Simulation summary

Calculations on a reconstructed, initially clean β-Si₃N₄(0001) surface with 12.0 adsorbed H atoms per nm² (1.50 nm² cell) with r2SCAN+rVV10 (remark: a rebuilt layer, which a real surface needn't reach; from a provisional projection) yield a ⟨ICOHP⟩ of H–N bonds, added H bound to 1 N of -8.72 eV and a mean BO(H–N) by ICOBI, added H bonded to 1 N of 0.86.